First-principles data

- IrCo₃Sb₄TeSe₃ (space group No. 146): PET-OMat-S (machine-learned potential) elastic constant C44 73.38 GPa, maximum zone-centre phonon frequency ω_max of the modelled cell 256.2 cm^-1, mixing enthalpy with respect to R3 Ir₄Sb₄TeSe₃ and R3 Co₄Sb₄TeSe₃ -1.039 meV per atom, ν_VRH 0.244, longitudinal sound velocity vl (polycrystalline) 4.750 km s⁻¹, transverse elastic wave velocity in the polycrystal 2.765 km s⁻¹
- ordered Sc₀.₅In₀.₅N (space group No. 141): PET-MAD-S 1.6 (machine-learned potential) elastic constant C44 143.0 GPa, ν_VRH 0.246, longitudinal sound velocity vl (polycrystalline) 7.356 km s⁻¹, transverse elastic wave velocity in the polycrystal 4.271 km s⁻¹, ΘD (elastic) 617.3 K
- ordered Ba₅Mg₀.₅Cd₀.₅ (space group No. 139): r2SCAN elastic constant C44 7.16 GPa, ν_VRH 0.261, longitudinal sound velocity vl (polycrystalline) 2.187 km s⁻¹, transverse elastic wave velocity in the polycrystal 1.243 km s⁻¹, ΘD (elastic) 106.5 K
- MoHfS₂Te₂ (space group No. 187): rVV10 elastic constant C44 8.82 GPa, ν_VRH 0.289